Simulation summary

## Ba2AuO2I (R-3m)
PBEsol results
effective mass of electrons: 0.59 m₀